Task: estimate the r²SCAN result for WCo3B2 in P6/mmm.
Answer: mass per unit volume 11.25 g/cm3, signed distance to the hull of all other phases (positive above) 230 meV/atom, cohesive energy E_c 5.81 eV per atom and D(E_F) 0.53 per eV per atom

Task: estimate the GGA-PBE result for LiBC (lithium borocarbide) in P-6m2, no. 187.
Answer: mass per unit volume 2.13 g/cm3, signed distance to the hull of all other phases (positive above) 16 meV/atom, cohesive energy E_c 5.61 eV per atom and D(E_F) 0.04 per eV per atom

Q: What does r²SCAN give for BeB4O4N2 in C222, no. 21?
A: The mass per unit volume is 3.36 g/cm3 and the cohesive energy E_c is 6.59 eV per atom.

Task: estimate the r²SCAN result for the niobium nickel antimonide NbNi6Sb in Pmm2, no. 25.
Answer: mass per unit volume 9.59 g/cm3, signed distance to the hull of all other phases (positive above) 58 meV/atom, cohesive energy E_c 4.76 eV per atom and D(E_F) 0.68 per eV per atom

Task: estimate the r2SCAN+rVV10 result for As2SeS2 in P21/c, no. 14.
Answer: mass per unit volume 4.00 g/cm3 and cohesive energy E_c 3.17 eV per atom

Task: estimate the GGA-PBE result for the yttrium tantalum osmium boride Y2Ta7Os3B8 in Pmmm, no. 47 (nonmagnetic calculation).
Answer: mass per unit volume 13.57 g/cm3, cohesive energy E_c 7.64 eV per atom and D(E_F) 0.28 per eV per atom

Task: estimate the r²SCAN result for the strontium nickel vanadium oxide Sr4Ni2V2O11 in R32, no. 155.
Answer: mass per unit volume 4.96 g/cm3 and cohesive energy E_c 5.66 eV per atom

Task: estimate the r²SCAN result for NaCl-type lanthanum nitride.
Answer: mass per unit volume 6.80 g/cm3 and cohesive energy E_c 5.88 eV per atom
In experiments on it, the density is 6.9 g/cm³ (cubic, theoretical) and the cohesive energy is 1205 kJ/mol, or 6.244 eV per atom (heats of formation).

Task: estimate the GGA-PBE result for Cs2NiF6 (cesium hexafluoronickelate(IV)) in Fm-3m, no. 225.
Answer: mass per unit volume 3.85 g/cm3, signed distance to the hull of all other phases (positive above) -123 meV/atom and cohesive energy E_c 3.70 eV per atom

Task: estimate the r2SCAN+U result for the rubidium lithium oxide Rb2Li4O3 in C2/m, no. 12.
Answer: mass per unit volume 3.39 g/cm3 and signed distance to the hull of all other phases (positive above) 67 meV/atom

Q: What does r²SCAN give for Li3BO3 in R3m?
A: The mass per unit volume is 2.16 g/cm3 and the cohesive energy E_c is 5.17 eV per atom.

Task: estimate the r²SCAN result for K3ReO2(CN)4 in P-1, no. 2.
Answer: mass per unit volume 2.72 g/cm3 and cohesive energy E_c 5.31 eV per atom